Simulation summary

Sr2SbBr [I41/amd, #141], (110) surface plane, 9.2 Å thin film
functional: DFT-HSE06
average nearest-neighbor distance: 3.098 angstrom
film thickness measured between the outermost atomic centers: 7.208 angstrom
minimum nearest-neighbour distance: 3.067 angstrom

Ga2RuSc6 [P-62m, #189]
functional: DFT-PBEsol
enthalpy of formation: -0.47 eV atom⁻¹

La4PTe3 [C2/m, #12]
functional: DFT-PBEsol
volume per atom: 31.0 Å³ per atom

Mo2SSe2Te [Cm, #8]
functional: PET-OMat-S+D3(BJ) (machine-learned potential)
remark: without LO-TO splitting
highest optical phonon frequency at Γ: 399 cm^-1

InTa4 [I4/m, #87], (001) surface plane, 5.2 Å thin film
functional: r2SCAN+SOC
remark: doubtful
D(E) averaged from about 0.2 eV below to about 0.2 eV above EF: 1.016 states/eV per atom

Ga7P3As3Sb [R3m, #160], Al at the Ga position (AlGa) (site 5 of 7), 1 out of 21
functional: DFT-PBEsol
remark: doubtful: it relaxed to a cell whose proportions differ from the given one's by over 8%
substitution energy: -0.30 eV

Bi4As2Se3 [P-3m1, #164]
functional: r2SCAN+D3(BJ)
cell parameter a: 4.169 angstrom
c-axis length: 16.68 angstrom

Ag4PdNi3Mg [Imm2, #44]
functional: EAM (force field)
volume per atom: 15.6 Å³ per atom

stannite Zn2CuGaSe4 [I-42m]
functional: PBE0
calculated band gap: 2.41 eV

Al2MoO6 [P42/mnm]
functional: PET-MAD-S 1.6 (machine-learned potential)
elastic stiffness constant C44: 148.6 GPa
Poisson's ratio from the Hill-averaged bulk and shear moduli: 0.245
longitudinal sound speed in the polycrystalline material: 9.327 km/s
vt (polycrystal): 5.423 km/s
ΘD (elastic): 842.9 K

Mo5V3N8 [P2/m, #10], neutral N vacancy (Vac_N) (site 2 of 4), 32-atom supercell
functional: DFT-r2SCAN
D(E) averaged from about 0.4 eV below to about 0.4 eV above EF: 0.384 states/eV per atom

Al6NiTi [C2/m, #12], (010) surface plane, 3.9 Å thin film
functional: DFT (LDA)
calculated band gap: 0.00 eV

HfS2Br2 [C2/m, #12], 2D sheet, 2-layer-thick film
functional: r2SCAN+D3(BJ)
calculated band gap: 2.05 eV

Si5C2Sn3 [Cm, #8], neutral Si vacancy (VSi) (next to 3 C), 30-atom supercell, elemental reference states
functional: rev-vdW-DF2
remark: doubtful: it includes the strain energy of another functional's geometry
ΔEf: 3.87 eV

Zn2CdRb2S4 [C2/m, #12], neutral Cd antisite on the Zn site (CdZn), 36-atom supercell, elemental reference states
functional: vdW-DF
remark: doubtful: it includes the strain energy of another functional's geometry
ΔEf: 0.58 eV

scheelite ZrGeO4, Li at the Ge position (LiGe), 1 out of 10
functional: DFT-r2SCAN
cell parameter a: 4.893 angstrom
c-axis length: 10.56 angstrom
average distance from the impurity site to the 4 nearest atoms: 1.893 angstrom
relative change in mean atomic volume: 0.525 %

MgAg3Ga3 [R-3], neutral Ag vacancy, 28-atom cell
functional: HSE12s
D(E) averaged from about 0.4 eV below to about 0.4 eV above EF: 0.237 states/eV per atom

Mo4WNb [Cmm2, #35], (100) surface plane, 9.5 Å thin film
functional: DFT-r2SCAN
D(E) averaged from about 0.2 eV below to about 0.2 eV above EF: 0.791 states/eV per atom

Ti2HfC2N [P3m1, #156], (11-20) surface plane, 9.3 Å thin film
functional: DFT-r2SCAN
E_vac − EF: 3.47 eV

AlCoCl6, Ge at the Co position (GeCo) in a sheet, 1 out of 4
functional: DFT (LDA)
remark: doubtful: the cells may be in different spin or electronic states, so their differences needn't come from the stated change
net spin magnetic moment per cell: 10.98 μ_B
maximum local spin moment: 2.619 μ_B

GaCaBa [P4/nmm, #129], neutral native Ca interstitial (Ca_i), 24-atom supercell
functional: DFT-r2SCAN
maximum host-atom displacement Δr_max: 0.495 angstrom

La3GeSe2 [Immm, #71], neutral native Se interstitial (Se_i), 30-atom supercell, elemental reference states
functional: DFT-PBEsol
ΔEf: 0.35 eV

RaS2 [C2/c, #15]
functional: GAM
calculated largest spacing between adjacent energy levels near the Fermi level: 2.048 eV
calculated HOMO-LUMO gap: 2.048 eV

PdPt2Se6 [P-31m, #162], 2D sheet, 1-layer
functional: rev-vdW-DF2
enthalpy of formation: -0.23 eV atom⁻¹